Computed values

* monoclinic bismuth(III) oxide, ion: O, by: vacancy, directions: 1: a learned potential (on structures that it relaxed and DFT didn't) migration barrier for O by vacancies along the easiest path, by a learned potential 0.92 eV
* Li2 Na2 O6 Te1 Zn1 (Fddd), ion: O, by: vacancy, directions: 1: a learned potential (on structures that it relaxed and DFT didn't) migration barrier for O by vacancies along the easiest path, by a learned potential 2.55 eV